Sb3AsS6, point defect As_Sb^{0} (3-fold site) in a sheet, 40-atom supercell by HISS → computed widest gap near the Fermi level 1.740 eV, computed gap between filled and empty levels 1.740 eV
MnIr4 (I4/m), (001) surface, 7.6 Å film by r2SCAN meta-GGA (remark: not the ground state) → net moment 0.65 μB per atom
CsNiC2N2Cl (I4/mmm), Au substituting for Ni (next to 4 C), 1 in 4 by rMGGAC → largest spin moment on one atom 1.692 μB
Sc2InAl3N6 (Pmm2, #25), point defect Zn_Al (site 3 of 3), site fraction 1/12 by r2SCAN+rVV10 → computed widest gap near the Fermi level 1.251 eV, computed gap between filled and empty levels 0.111 eV